First-principles data

- CdF6Pt in R-3, Pt-site Sn, 1/4 substitution: r2SCAN meta-GGA calculated largest spacing between adjacent energy levels near the Fermi level 2.519 eV, calculated energy separation between the highest filled and lowest empty states 2.519 eV
- ordered Hf0.5Zr0.5O2 in P2_1/m, neutral H in an interstitial position, simulation box of 24 atoms: GGA-PBEsol calculated largest spacing between adjacent energy levels near the Fermi level 3.818 eV, calculated energy separation between the highest filled and lowest empty states 0.000 eV